{"compound": "Al3 Ga1 Ta6 Zn2", "space_group": "C2", "method": "r2SCAN meta-GGA", "average distance between Zn and its 11 nearest neighbours [Å]": 2.786, "average distance between Ga and its 11 nearest neighbours [Å]": 2.797}